DFT results

## Ba2CuO6Te [C2/m, no. 12]
PBEsol results
remark: the highest of several in any direction
LO(Γ) frequency: 656 cm-1

## delafossite CuFeO2 [R-3m]
r²SCAN+D4 results
remark: the highest of several in any direction; with HSE06's ε∞
LO(Γ) frequency: 713 cm-1

## Cl5KPb2 [P21/c, no. 14]
PBE+D3 results
remark: it relaxed far from the starting structure; the highest of several in any direction
LO(Γ) frequency: 224 cm-1

## huanzalaite (MgO4W)
HSE06 results
remark: the highest of several in any direction
LO(Γ) frequency: 945 cm-1

## chalcopyrite CuGaS2
B3LYP results
remark: the highest of several in any direction
LO(Γ) frequency: 378 cm-1

## orthorhombic K2O4S
r²SCAN+rVV10 results
remark: the highest of several in any direction
LO(Γ) frequency: 1190 cm-1

## orthorhombic PdSe2 [Pbca]
r2SCAN results
remark: the highest of several in any direction
LO(Γ) frequency: 250 cm-1

## bismuthinite (Bi2S3) [Pnma, no. 62]
B3LYP results
remark: the highest of several in any direction
LO(Γ) frequency: 309 cm-1

## Bi2MnTe4 [R-3m]
PBE+D3 results
remark: D3 may have made this false; the highest of several in any direction
LO(Γ) frequency: 152 cm-1

## sulvanite Cu3S4V [P-43m, no. 215]
r²SCAN0 results
remark: the highest of several
LO(Γ) frequency: 486 cm-1

## monoclinic KLuO8W2
RPBE results
remark: the highest of several in any direction
LO(Γ) frequency: 897 cm-1

## Bi2Nb2O9Sr [Cmc21, no. 36]
RPBE results
remark: the highest of several in any direction
LO(Γ) frequency: 827 cm-1

## FeMo2O8Rb [P-3m1, no. 164]
PBE results
remark: the highest of several in any direction
LO(Γ) frequency: 933 cm-1

## Ag2WO4 [Pnn2]
r2SCAN results
remark: the highest of several in any direction
LO(Γ) frequency: 895 cm-1

## rock-salt YbS [Fm-3m]
r2SCAN results
remark: the same as its TO mode, since it is a metal in this method
LO(Γ) frequency: 226 cm-1
experimental value: zone-centre LO phonon 272 cm⁻¹ (IR)

## Al5O12Y3 garnet
revPBE results
remark: the highest of several
LO(Γ) frequency: 806 cm-1